Compound  Symmetry  Method  Calculated minimum vertical gap between the valence and conduction bands [eV]  Calculated band gap including spin-orbit coupling [eV]  Calculated min. direct gap (incl. SOC) [eV]
Ca1 Cd1 Li2 Sb2  Pmc2₁  HSE06  1.17  0.72  0.96